DFT (r2SCAN) predicts that TaNbMn2Ni4 in P4/mmm (superlattice with 1/1 periodicity) has a heat of formation of -0.2 eV atom⁻¹.
hybrid DFT (HSE06) predicts that BaSrMgZnN in Pmmm (3 + 3 superlattice) has a heat of formation of -0.2 eV atom⁻¹.
RPA@r2SCAN gives Be4IrAl in F-43m a heat of formation of -0.6 eV atom⁻¹.
DFT (LDA) gives USbSe in P4/nmm (remark: doubtful: it includes the strain energy of another functional's geometry) a heat of formation of -0.7 eV atom⁻¹.
OFR2 gives α-Ta2C in P-3m1 a heat of formation of -0.7 eV atom⁻¹. As measured, it has a formation enthalpy of -213.4 kJ/mol (hexagonal, 298 K).
SCAN gives MgAlGaSe4 in P222 (3 + 3 superlattice) (remark: doubtful: it includes the strain energy of another functional's geometry) a heat of formation of -1.0 eV atom⁻¹.
DFT (LDA) gives Co2CuSn in Amm2 (remark: doubtful: it includes the strain energy of another functional's geometry) a heat of formation of 0.0 eV atom⁻¹.
DFT-PBEsol predicts that BaSrNi2Sn2 in Cm (superlattice with 1/1 periodicity) has a heat of formation of -0.5 eV atom⁻¹.
hybrid DFT (HSE06) predicts that Co2GaGe in Fm-3m (remark: doubtful: it includes the strain energy of another functional's geometry) has a heat of formation of -0.1 eV atom⁻¹.
DFT-PBEsol predicts that Mn3Fe3Co2 in P21/m (superlattice with 2/2 periodicity) has a heat of formation of -0.1 eV atom⁻¹.
PET-OMat-S (machine-learned potential) gives WNi3 in P4/mmm a heat of formation of 0.1 eV atom⁻¹.
DFT-PBEsol gives VCrN in P-31m (superlattice with 2/2 periodicity) a heat of formation of -0.8 eV atom⁻¹.
r2SCAN+SOC predicts that Hf2TaNbSi2 in Pma2 (superlattice with 2/2 periodicity) (remark: doubtful: it includes the strain energy of another functional's geometry) has a heat of formation of -0.7 eV atom⁻¹.
DFT (r2SCAN) gives Ba2Mg2BiSbH2 in P4mm (superlattice with 1/1 periodicity) a heat of formation of -0.8 eV atom⁻¹.
GAM gives MoWPt4Pd4 in P21/m (2 + 2 superlattice) (remark: doubtful: it includes the strain energy of another functional's geometry) a heat of formation of -0.1 eV atom⁻¹.
RPA@r2SCAN predicts that WPd2Cd in R-3m has a heat of formation of 0.0 eV atom⁻¹.